DFT results

| Crystal | Symmetry | System | experimental value | Functional | Remark | Result |
|---|---|---|---|---|---|---|
| rhombohedral Al3InP2Sb2 | R3m, No. 160 | (11-20)-oriented surface, 6.3 Å thick film | - | r2SCAN+SOC | doubtful: it includes the strain energy of another functional's geometry | surface energy γ 0.69 J/m² |
| Ca2BiF | P4/nmm | (001) surface, 8.8 Å film | - | HSEsol+SOC | - | calculated minimum direct band gap 0.955 eV |
| rhombohedral As3Se2 | R-3m, No. 166 | phosphorus on the arsenic site (PAs) (3-fold site), sublattice concentration 1/21 | - | rVV10 | - | substitution energy E_sub 0.18 eV |
| trigonal NbZr2CN2 | P-3m1, No. 164 | (10-10)-oriented surface, 11.1 Å thick film | - | HSE06 | - | calculated VBM–CBM gap 0.00 eV |
| tetragonal AlCd2LiSe4 | I-4, No. 82 | lead on the aluminum site (PbAl), sublattice concentration 1/5 | - | PBEsol | - | total spin moment per cell 0.926 Bohr magnetons; largest atomic spin magnetic moment 0.120 Bohr magnetons |
| monoclinic HgCu2GeSTe3 | Cm, No. 8 | (0 1 0)-oriented surface, 8.5 Å thick film | - | PET-MAD-S 1.6 (machine-learned potential) | - | surface energy γ 0.39 J/m² |
| hexagonal AlRuZr | P-62m, No. 189 | - | - | r2SCAN+SOC | - | electronic density of states near the Fermi level (within about 0.2 eV) 0.708 states/eV per atom |
| orthorhombic SnAu3La3Mg2 | Amm2, No. 38 | - | - | BEEF-vdW | doubtful: it includes the strain energy of another functional's geometry | E_form -0.72 eV per atom |
| Au5Ag2 | C2/c | - | - | EAM (force field) | - | V/N 16.9 Å³ per atom |
| La2FeAlO6 | R-3 | neutral Fe-on-Al antisite, 40-atom cell | - | PBEsol | not the ground state | total spin moment per cell 21 Bohr magnetons; largest atomic spin magnetic moment 3.880 Bohr magnetons |
| Sr2TiSnO6 | Fm-3m | - | - | SCAN | - | V/N 12.7 Å³ per atom |
| monoclinic V5S8 (pentavanadium octasulfide) | C2/m, No. 12 | cobalt on the vanadium site (Co_V) (site 1 of 3), sublattice concentration 1/10 | - | r2SCAN | - | substitution energy E_sub 1.81 eV |
| monoclinic TiHf3Br10I2 | Cm, No. 8 | - | - | HSE12s | - | calculated VBM–CBM gap 0.86 eV |
| tetragonal ScGeTe | P4/nmm, No. 129 | (1 0 0)-oriented surface, 5.7 Å thick film | - | HSE06 | doubtful | electronic density of states near the Fermi level (within about 0.2 eV) 0.406 states/eV per atom |
| tetragonal Ga4Au4PdNi3Pt4 | I4mm, No. 107 | - | - | LDA | - | electronic density of states near the Fermi level (within about 0.4 eV) 0.363 states/eV per atom |
| rhombohedral TaAlPb2O6 | R-3, No. 148 | silicon on the aluminum site (SiAl), sublattice concentration 1/4 | - | PBEsol | - | a-axis lattice constant 5.519 angstrom; c-axis lattice parameter 13.52 angstrom; mean dopant-site bond length (CN = 6) 1.842 angstrom; volumetric strain based on volume per atom -0.883 % |
| BiInS3 | Pnma | (001) surface, 13.0 Å film | - | r2SCAN+SOC | - | VBM depth below vacuum 6.17 eV |
| tetragonal Rh3Ti2Y | P4/mmm, No. 123 | - | - | r2SCAN | - | electronic density of states near the Fermi level (within about 0.4 eV) 0.702 states/eV per atom |
| trigonal LN | - | potassium on the lithium site (KLi), sublattice concentration 1/8 | undoped LiNbO3 (trigonal, R3c): band gap 4.2 eV (single crystal) | r2SCAN0 | - | calculated widest band gap in the vicinity of the Fermi level 5.762 eV; calculated occupied-unoccupied gap 5.762 eV |
| tetragonal PtVNb6 | I4/mmm, No. 139 | - | - | PET-OMAD-S (machine-learned potential) | - | Voigt–Reuss–Hill shear modulus 46.89 GPa; E_Hill 128.9 GPa; elastic modulus C11 233.9 GPa; elastic modulus C12 145.3 GPa; elastic modulus C13 133.3 GPa; elastic modulus C33 247.6 GPa |
| tetragonal Ni4Co4Fe | I4/mmm, No. 139 | (0 0 1)-oriented surface, 5.2 Å thick film | - | PBEsol+SOC | - | electronic density of states near the Fermi level (within about 0.2 eV) 1.484 states/eV per atom; largest atomic spin magnetic moment 3.012 Bohr magnetons; largest orbital moment magnitude on any atom 0.102 Bohr magnetons |
| monoclinic TiSi7C8 | Cm, No. 8 | neutral carbon-on-silicon antisite defect (CSi) (site 5 of 7), 64-atom supercell, referenced to the pure elements | - | r2SCAN | doubtful: the cell isn't fully relaxed | formation enthalpy 4.06 eV |
| monoclinic BiKO2 | C2/c, No. 15 | silicon on the bismuth site (SiBi), sublattice concentration 1/8 | - | PBEsol | doubtful: the moment doesn't fit the electron count, so bands are partly filled on this k-mesh | total spin moment per cell 0.672 Bohr magnetons; largest atomic spin magnetic moment 0.029 Bohr magnetons |
| cubic Pt2YCa | Fm-3m, No. 225 | (1 1 0)-oriented surface, 4.9 Å thick film | - | optB88-vdW | - | calculated VBM–CBM gap 0.00 eV |
| orthorhombic VK2Cl3F | Immm, No. 71 | (0 1 0)-oriented surface, 7.3 Å thick film | - | r2SCAN+rVV10 | not the ground state; doubtful: it includes the strain energy of another functional's geometry | surface energy γ 0.42 J/m² |
| monoclinic Ca4SrS5 | C2/m, No. 12 | neutral sulfur vacancy (VS) (next to 5 Ca and 1 Sr), 30-atom host supercell | - | r2SCAN | - | mean outward NN displacement Δr around the defect -0.005 angstrom; greatest distance moved by any host atom 0.055 angstrom |
| NiFe2Se4 | C2/m | (110) surface, 9.9 Å film | - | r2SCAN | doubtful | ⟨dNN⟩ 2.397 angstrom; vertical distance between the film's topmost and bottommost nuclei 9.255 angstrom; shortest interatomic distance d_min 2.341 angstrom |
| SrPb2O2Cl2 | C2/m | neutral Li interstitial, 28-atom cell | - | mBEEF | - | calculated widest band gap in the vicinity of the Fermi level 2.624 eV; calculated occupied-unoccupied gap 0.000 eV |
| triclinic Ir6Ti6Zr5Y | P-1, No. 2 | closely spaced dopants | - | SevenNet-l3i5 (machine-learned potential) | - | defect pairing energy (negative when pairing is favourable) -0.084 eV |
| Zr3SnN | Cmcm | - | - | HSE06 | - | electronic density of states near the Fermi level (within about 0.2 eV) 0.341 states/eV per atom |
| rhombohedral SrZnO2 (strontium zinc oxide) | R-3m, No. 166 | (11-20)-oriented surface, 7.6 Å thick film | - | LDA | - | VBM depth below vacuum 5.03 eV |
| Ti5Ni3 | Im-3m | - | - | MACE-MPA-0 (machine-learned potential) | - | polycrystalline longitudinal elastic wave velocity vl 5.514 km/s; polycrystalline shear wave velocity 2.507 km/s; ΘD (elastic) 347.7 K |